compound & case & functional & remark & result \\
\hline
substitutional Pt at a top-layer Si site of the Si/Ti-terminated Ti$_{5}$Si$_{3}$(0001) surface & - & rev-vdW-DF2 & this method missed its lab check on pure metals & substitution energy (Pt taken from solid Pt, Si returned to solid Si) 0.22 eV; segregation energy (from the like site 5.1 Å deep, negative if this site is favored) -0.24 eV \\
substitutional zirconium impurity on a host site 4.0 Å below the stepped (321) face of molybdenum & - & rev-vdW-DF2 & this method missed its lab check on pure metals & substitution energy (Zr taken from solid Zr, Mo returned to solid Mo) -0.21 eV \\
one Zn atom filling a single Ni vacancy 4.3 Å beneath the Al-terminated (100) facet of NiAl & - & rev-vdW-DF2 & this method missed its lab check on pure metals; the clean slab may be magnetic & substitution energy (Zn taken from solid Zn, Ni returned to ferromagnetic solid Ni) 1.59 eV \\
one Nb atom filling a single Ti vacancy 5.1 Å beneath the Si/Ti-terminated (210) facet of TiSi & axes b < c < a & RPBE on rescaled rev-vdW-DF2 geometries & the same calculation in rev-vdW-DF2 missed its lab check on pure metals & substitution energy (Nb taken from solid Nb, Ti returned to solid Ti) 0.19 eV \\
substitutional Sc at a top-layer Al site of the Al/Co-terminated CoAl(110) surface & - & r2SCAN+rVV10 on rescaled rev-vdW-DF2 geometries & the same calculation in rev-vdW-DF2 missed its lab check on pure metals; the slab may have a lower magnetic state & substitution energy (Sc taken from solid Sc, Al returned to solid Al) -0.04 eV; segregation energy (from the like site 4.1 Å deep, negative if this site is favored) -0.97 eV \\
B substituted at the Ru position in non-crystalline Ru$_{72}$B$_{28}$ & averaged over sites & r²SCAN & not checked against measurements; a learned potential made the glass & substitution energy (against bulk B and bulk Ru) 0.53 eV \\
single hydrogen solute atom on a substitutional site 0.3 Å below the (10-11) surface of ruthenium & H in a side position in the vacancy, including vacancy formation & r2SCAN+rVV10 on rescaled rev-vdW-DF2 geometries & the same calculation in rev-vdW-DF2 missed its lab check on pure metals; metastable, as the impurity lies lower away from the site & substitution energy (H taken from gaseous ½ H2, Ru returned to solid Ru) 0.77 eV; segregation energy (from the like site 4.4 Å deep, negative if this site is favored) -1.82 eV \\
single rhodium solute atom on a substitutional site 1.5 Å below the (100) surface of tungsten & - & r2SCAN+rVV10 on rescaled rev-vdW-DF2 geometries & the same calculation in rev-vdW-DF2 missed its lab check on pure metals & substitution energy (Rh taken from solid Rh, W returned to solid W) 1.10 eV; segregation energy (from the like site 4.6 Å deep, negative if this site is favored) 0.30 eV \\